First-principles data

gas-phase protolysis Cu(iPr-amd) + H2O2 → Cu(OOH) + HiPr-amd, HiPr-amd: N,N'-diisopropylacetamidine, iPr-amd: N,N'-diisopropylacetamidinate by ωB97X-D3(BJ) → Cu-O distance (new bond in the first product) 1.82 Å, Cu-O Mayer bond order (new bond in the first product) 0.86, Hirshfeld charge on the Cu in the first product 0.43 e, H-N distance (new bond in the second product) 1.01 Å, H-N Mayer bond order (new bond in the second product) 0.98
gaseous Zn(MeCp)2, name: bis(methylcyclopentadienyl)zinc by binary-encounter-Bethe (BEB) theory on Hartree-Fock orbitals with an ωB97M-V threshold (remark: this method missed its lab check) → peak total electron-impact ionization cross section 29.7 Å²
the reaction HCOOH* → HCO* + OH* on Ir(211) precovered with 1.6 (Cp) per nm², 1.82 nm² cell by RPBE//rev-vdW-DF2 → activation barrier from the adsorbed reactant 0.63 eV, reverse activation barrier from the separately adsorbed products 1.39 eV
OH-covered a-Ta$_2$O$_5$ with 4.7 OH nm⁻², reaction O-H* + O-AlMeCl* → (O)2AlCl* + CH4 (later ligand exchange; following O-H* + AlMe2Cl → O-AlMeCl* + CH4; the grafted Al is bonded to one O and two OH of the surface), 1.27 nm² surface cell by rev-vdW-DF2//r2SCAN+rVV10 (remark: not checked against measurements; one patch of a glass that a learned potential made) → reaction energy (to the separated products) -0.30 eV, reaction energy (to the separated products, at the best site found) -0.55 eV, reaction energy (to the adsorbed products, before desorption) -0.47 eV, desorption energy of the gaseous product 0.17 eV
wurtzite BeO (P63mc), interstitial Ge, in the lowest form on its migration path by HSE (remark: a rival form or path lies close; not checked against measurements) → relaxation volume (charge 0) 25.2 Å³
Eu-doped polar orthorhombic ZrO$_2$ (Pca2₁) with Eu on 6.25% of cation sites and charge-compensating vacancies on 1.56% of O sites, mechanically free, single Zr$_{30}$Eu$_2$O$_{63}$ SQS, monodomain, long axis as 1, polarization as 3, sign of P taken from the fluorite reference by DFT-LDA (remark: not checked against measurements) → elastic constant C44 71 GPa, elastic constant C55 75 GPa, elastic constant C66 111 GPa
molybdenum monocarbide (P$\bar{6}$m2), Au diffusing by the vacancy mechanism, C sublattice, paired with V_C, rich limits at the elemental references or the onset of spontaneous vacancy formation, other compounds not considered by PBEsol on r2SCAN geometries (remark: the same calculation in r2SCAN missed its lab check; an upper bound; diffusion in real samples may be far faster) → activation energy of diffusion with equilibrium vacancies (Mo-rich) 3.84 eV, activation energy of diffusion with equilibrium vacancies (C-rich) 4.30 eV
Cl-terminated Si(100)-(2×1), one Cl per dimer atom, etch step (*Si)SiCl3 + Br(g) → *Si• + SiBrCl3(g) (Br• breaking the last Si-Si back bond; once the site has reacted with 2 Cl2), 1.18 nm² surface cell by RPBE//r2SCAN+rVV10 (remark: not checked against measurements; includes the strain of a crowded layer; its electronic state is in doubt; without the halogen atom's spin-orbit coupling) → reaction energy (from the separated reactants to the adsorbed products, before desorption) -5.11 eV
interstitial oxygen in amorphous indium gallium zinc oxide (In:Ga:Zn = 3:1:2), where the defect of charge 0 is a peroxide species, first O coordinated to Zn at 1.99 Å and In at 2.29 and 2.36 Å, second to In at 2.15 and 2.48 Å by HSE06 (relaxed in HSE06) (remark: a learned potential made the glass; not checked against measurements, and a related check on crystals missed; one site in one model) → transition level below conduction band (0/-1) 0.62 eV, transition level below conduction band (-1/-2) 1.18 eV, transition level above valence band (0/-2) 1.39 eV, transition level above valence band (0/-1) 1.67 eV, transition level above valence band (-1/-2) 1.10 eV
reaction 2 Ni(iPr-amd)2(g) + 6 Al(CH3)2Cl(g) → Ni2Al3(s) + 3 Al(CH3)Cl2(g) + 2 HiPr-amd(g) + 2 CH3CHCH2(g) + 2 CH3CCH(g) + 2 CH3CN(g) + 7/2 C2H2(g) + 2 HCN(g) + 12 H2(g), HiPr-amd: N,N'-diisopropylacetamidine, iPr-amd: N,N'-diisopropylacetamidinate by optB88-vdW//rev-vdW-DF2 (remark: this method missed its lab check, putting depositions too far uphill) → electronic reaction energy 19.21 eV, reaction free energy with each gas at 1 bar (200 °C) 2.91 eV, reaction free energy with each gas at 1 bar (300 °C) 0.15 eV, reaction free energy with each gas at 1 bar (400 °C) -2.64 eV
bixbyite indium(III) oxide, pair made of an Al atom occupying an In lattice site and a N atom occupying an O lattice site (Al$_{In}$–N$_{O}$), defect charge +2, S = 1/2, In position (6 × O, d$_{avg}$ = 2.19 Å), ~C1 point symmetry by r2SCAN on HSE06 geometries → net spin on all the Al atoms 0.00 electrons, net spin on all the In atoms 0.02 electrons, net spin on all the N atoms 0.70 electrons, net spin on all the O atoms 0.28 electrons
magnesium oxide (Fm$\bar{3}$m), pair made of a N atom occupying an O lattice site and a Ti atom occupying a Mg lattice site (N$_{O}$–Ti$_{Mg}$), charge +2, spin 1/2, about C2v symmetry, nucleus: Mg with 5 O at 2.06 to 2.10 Å and 1 N at 2.25 Å, 2.25 Å from the atom with the most spin by PBEsol on HSE06 geometries (remark: the isotropic part lacks core polarization) → isotropic ²⁵Mg hyperfine coupling a 1.71 MHz, axial ²⁵Mg hyperfine coupling b (A∥ = a + 2b) -0.14 MHz
unfunctionalized (10$\bar{1}$0) face of ZnO in the wurtzite structure, surface O atom (bonded to 4 Zn; 0.2 Å below the adsorbate-free surface's top heavy atom) beside reacted SiH2I2 (split into H2ISi (on O and Zn) and I (on Zn)), adsorbed at a surface density of 0.75 × 10¹⁴ per cm² by PBEsol ΔSCF on r2SCAN+rVV10 geometries (remark: its lab check passed, but had no case like this; other products may be lower) → core-level O 1s binding energy (from the vacuum level of the adsorbate-free surface, calibrated to one measured line) 535.14 eV, core-level O 1s binding-energy shift (relative to the substrate's own line) -0.47 eV
clean GaP(110), reaction AsH2C(CH3)3(g) → AsHC(CH3)3* + H* (dissociative adsorption; AsHC(CH3)3 goes to the Ga atom and H to the P atom) at two bonded surface atoms (bare Ga and bare P), 1.25 nm² cell by transition-state theory on r2SCAN+rVV10 (remark: this method missed its lab check on barriers) → log10 of the rate constant of crossing the barrier in s⁻¹ (from the adsorbed state, 400 °C) 5.5, log10 of the rate constant of crossing the barrier in s⁻¹ (from the adsorbed state, 550 °C) 6.9, log10 of the rate constant of crossing the barrier in s⁻¹ (from the adsorbed state, 700 °C) 7.9
amorphous mixed oxide of indium, gallium and zinc in the atomic proportions 2:1:3, Ga atom (bonded to 4 O at 1.81 to 1.86 Å), quenched, defect-free, sample ID 5 by r2SCAN with semicore states (remark: such values missed their lab check; a learned potential made the glass) → quadrupole coupling C_Q of ⁷¹Ga 19.9 MHz
amorphous HfO2 on amorphous InGaZnO4, In atom (bonded to 3 O at 2.11 to 2.25 Å and 1 Ga at 2.64 Å; 3.3 Å from the defect's centre; 6.2 Å into the amorphous InGaZnO4 from the other interface) at an O vacancy with added 2 H (charge +2; 5.1 Å into the amorphous InGaZnO4 from the interface) in a stack by r2SCAN ΔSCF on HSE06 geometries (remark: atoms' shifts narrowly missed their lab check; one small model of the interface; includes a wider rearrangement of the stack; the passivant doesn't stay bonded at the defect) → core-level In 3d binding-energy shift (relative to the mean line inside the amorphous InGaZnO4 without the defect) 0.52 eV
single Nb atom on free-standing ML 1T-HfSe$_2$ with a top-bottom Se vacancy pair at the shortest possible separation by rev-vdW-DF2 on r2SCAN+rVV10 geometries (remark: the same calculation in r2SCAN+rVV10 missed its lab check; the empty opening is metastable) → binding energy (at its deepest site, against the free atom, positive if bound) 5.43 eV, energy relative to the free atom (at the transition state for passing through) -4.18 eV, energy relative to an adatom on the pristine sheet (at its deepest site) -0.49 eV, energy relative to an adatom on the pristine sheet (at the transition state for passing through) 0.76 eV
amorphous In-Ga-Zn oxide (In:Ga:Zn = 3:2:1), O atom (bonded to 3 In and 1 Ga; 3.99 Å from the defect) at interstitial H (charge +1; as a hydroxyl; nearest metals Ga at 2.3 Å, Zn at 2.5 Å, Ga at 2.7 Å, In at 2.7 Å and Ga at 3.0 Å) by r²SCAN (remark: not checked against measurements; a learned potential made the glass; without the cell's charged background, about 0.2 eV higher per unit of positive charge; with the core hole its sign may differ) → initial-state O 1s binding-energy shift (relative to its element's mean in the defect-free film) 0.40 eV, initial-state O 1s binding-energy shift (relative to the same atom without the defect) 0.15 eV
otherwise H-terminated 3C-SiC(001)-(2×1) surface, reaction SiH2(g) → SiH2* (addition to dangling bonds; one Si atom bonds to the bare site) at a bare Si atom, neighbouring Si capped by H, 1.52 nm² simulation cell by rev-vdW-DF2//r2SCAN+rVV10 (remark: not checked against measurements; a structure isn't fully relaxed) → reaction energy (from the separated reactants to the product) -2.45 eV
amorphous mixed oxide of indium, gallium and zinc in the atomic proportions 1:1:2, O atom (bonded to 4 Zn; 3.32 Å from the defect) at interstitial H (charge -1; as a hydroxyl; nearest metals Zn at 2.5 Å, Ga at 2.5 Å, Zn at 2.6 Å, Ga at 2.7 Å and Zn at 2.8 Å) by r²SCAN (remark: not checked against measurements; a learned potential made the glass; metals trap two of the electrons, and in HSE06 such forms are almost never as stable as charge +1; includes a lasting rearrangement of the glass; without the cell's charged background, about 0.2 eV higher per unit of positive charge; with the core hole its sign may differ) → initial-state O 1s binding-energy shift (relative to its element's mean in the defect-free film) -0.60 eV, initial-state O 1s binding-energy shift (relative to the same atom without the defect) -0.02 eV
SiCl$_3$ adsorbed on a silicon-terminated Mo$_3$Si(110) slab precovered with 14.8 fluorine atoms per nm², surface cell area 1.35 nm² by rev-vdW-DF2 (remark: this method missed its lab check on clean surfaces; the surface itself rearranges; the layer rearranges into a higher form than its reference, and a lower one may exist; the layer has a lower arrangement that the search missed; may include a further rebuilding of the surface) → formation energy (against HCl(g), SiH4(g) and H2(g)) -2.50 eV, change in adsorption energy from the clean surface (positive if weaker) 1.23 eV
baddeleyite (zirconium dioxide), pair made of a C atom occupying an O lattice site and a Cl atom occupying an O lattice site (C$_{O}$–Cl$_{O}$), charge -2, spin 1/2, on the O site with 4 Zr at a mean 2.21 Å and the O site with 3 Zr at a mean 2.09 Å, about C1 symmetry, nucleus: Zr with 7 O at 2.06 to 2.29 Å, 5.55 Å from the atom with the most spin by DD-PBE0 on HSE06 geometries (remark: not checked against measurements) → quadrupole coupling eQVzz/h of ⁹¹Zr -25.3 MHz
the transition state of the gas-phase abstraction Co(tmeda)Cl2 + O → Co(CH3N(CH2)CH2CH2N(CH3)CH3)Cl2 + OH, doublet path; tmeda: tetramethylethylenediamine by ωB97X-D3(BJ) (remark: spin-contaminated) → magnitude of the imaginary frequency 1826 cm-1, Co-O distance (additional bond between the two reactants) 1.79 Å, Co-O Mayer bond order (additional bond between the two reactants) 0.99, total Hirshfeld charge on the first reactant's atoms 0.28 e, net spin population on the first reactant's atoms 1.41
layered hexagonal (held flat) AlN with Sr on 4.17% of the cation sites and Ti on 4.17% of the cation sites, stress-free, one quasi-random Al44Sr2Ti2N48 cell by r2SCAN+rVV10 (remark: not checked against measurements) → energy relative to the wurtzite phase 237.0 meV per formula unit
β-Si$_3$N$_4$(0001) (NH$_2$: 6.0 nm⁻², NH: 6.0 nm⁻²), band of the Si-N stretch of NH2 bonded to Hf and Si (mixed with the motion of the slab's own bonds; 5 modes per cell) at the reacting site before the step N-HfCl3* + N2H4 → N-HfCl2(NHNH2)* + HCl (earlier: HfCl4 binds at N-H and loses Cl as HCl), cell area 1.5 nm² by rev-vdW-DF2 → mean length of the stretching bonds 1.771 Å
zinc-blende indium phosphide, Cl atom occupying a P lattice site (Cl$_{P}$), charge state 0, optimized geometry with off-center Cl, similar to an interstitial-vacancy complex by PBEsol (partly with r2SCAN force constants) + T-matrix and Boltzmann transport (remark: the same calculation in r2SCAN missed its lab check; rough, as it's largely extrapolated to long waves; rough, as an atom is too loosely held to be harmonic) → lattice thermal conductivity at 300 K (1e21 defects/cm³) 4.00 W/(m K)
pristine NiAl(110), ordered monolayer of the phosphonic acid C11H25O3P (R-PO(OH)2 → RPO3H* + ½ H2, R = undecyl), molecular coverage 4.33 nm⁻², 1 per periodic cell by BEEF-vdW on rev-vdW-DF2 geometries (remark: this kind of calculation missed its lab check; such changes were mostly too negative) → change in work function on coating -1.84 eV
a-GeSe, reaction Ge-Ge + HF → Ge-F + H-Ge of one molecule with one Ge-Ge bond, 3 typical bonds, averaged by rev-vdW-DF2 on r2SCAN+rVV10 geometries (remark: barely checked against measurements; a learned potential made the glass; probably about 0.2 eV too low, to judge by coupled cluster on molecules; many such bonds gave no path) → transition-state energy (relative to the free gas and the empty glass) 1.38 eV, activation barrier (from the molecule's lowest state beside the bond) 1.47 eV
tetragonal rutile tin dioxide, Ti atom occupying a Sn lattice site (Ti$_{Sn}$), overall spin moment 1 μB when the defect charge is +1, 0 μB when it is 0 by HSE (remark: from an extrapolated curve; such barriers missed their lab check, and real ones can be far lower) → Marcus capture barrier (electron capture at charge +1) 0.41 eV, classical capture barrier from the configuration-coordinate curves (hole capture at charge 0) 0.17 eV, Marcus capture barrier (hole capture at charge 0) 0.17 eV
amorphous indium zinc oxide with an atomic In:Zn ratio of 1:2, In atom (with a share of the trapped electrons; neighbours O at 2.16, 2.21, 2.24 and 2.25 Å; nearest metal Zn at 2.88 Å; 3.12 Å from the defect) at interstitial H (charge -1; as a hydroxyl; nearest metals Zn at 2.4 Å, Zn at 2.4 Å, In at 2.6 Å, In at 2.7 Å and Zn at 2.7 Å) by HSE06 ΔSCF on r2SCAN geometries (remark: not checked against measurements; a learned potential made the glass; it may ionize in a larger cell; metals trap two of the electrons, and in HSE06 such forms are almost never as stable as charge +1; includes a lasting rearrangement of the glass; without the cell's charged background, about 0.2 eV higher per unit of positive charge) → core-level In 3d binding-energy shift (relative to its element's mean in the defect-free film) -1.01 eV
α-Al$_2$O$_3$(0001) after chlorination, bearing 5.1 terminal Cl and 5.1 bridging OH per nm², reaction O-H* + Hf(NEtMe)4 → O-Hf(NEtMe)3* + HNEtMe (first ligand exchange), 1.37 nm² surface cell by RPBE//r2SCAN+rVV10 (remark: r2SCAN+rVV10 missed its lab check on barriers; other bonds change too) → activation barrier (largest rise from a minimum to a saddle) 3.03 eV, transition-state energy (relative to the separated reactants) 3.43 eV, reverse barrier (from an intermediate) 4.60 eV
monoclinic gallium(III) oxide, pair made of a C atom occupying an O lattice site and H at an interstitial site (C$_{O}$–H$_{i}$), oxygen site having 3 gallium neighbours, mean distance 1.91 Å, excess of spin-up over spin-down worth 0 μB at charge +1 and 1 μB at charge 0, charge +1 relaxed to a metastable form by r²SCAN (remark: a lower electronic state was found; one charge is never the lowest (negative U); one vibration describes it poorly; from an extrapolated curve; such values missed their lab check) → Huang Rhys factor (charge 0, from the geometry of charge +1) 56